With rev-vdW-DF2, we obtain for Mo_4 cluster on monolayer WS2 (lowest-energy geometry found, no chemical reaction with the support) (remark: the same calculation in r2SCAN+rVV10 missed its lab check) a binding energy per atom relative to isolated adatoms (positive = bound) of 2.68 eV, an energy to remove one atom from the cluster as an isolated adatom of 3.96 eV, a formation energy per atom relative to the bulk metal of 3.07 eV, a mean adsorption energy per atom relative to free atoms (positive = exothermic) of 3.69 eV and a reaction energy for dissociation into adsorbed fragments of 2 and 2 atoms of 3.35 eV.